Calculated properties

compound	space group	functional	maximum site-projected spin moment [μ_B]
Lu3CrO6	Cmc2_1	r2SCAN	2.830